Formula  Symmetry  Method  Result
B<sub>2</sub>Co<sub>5</sub>FeSc<sub>2</sub>  P4/mbm, tetragonal  DFT (r2SCAN)  resistivity–mean free path product along the worst axis 45.1 ×10⁻¹⁶ Ω m²; transport spin polarization 66 %
Al<sub>5</sub>Ca<sub>2</sub>Zn<sub>12</sub>  R-3m, rhombohedral  DFT (r2SCAN)  resistivity–mean free path product along the worst axis 21.8 ×10⁻¹⁶ Ω m²
SrGa2Al2  I4/mmm  DFT (r2SCAN)  resistivity–mean free path product along the worst axis 41.8 ×10⁻¹⁶ Ω m²
In<sub>4</sub>MgSn<sub>5</sub>  P4/mmm, tetragonal  DFT (r2SCAN)  resistivity–mean free path product along the worst axis 8.88 ×10⁻¹⁶ Ω m²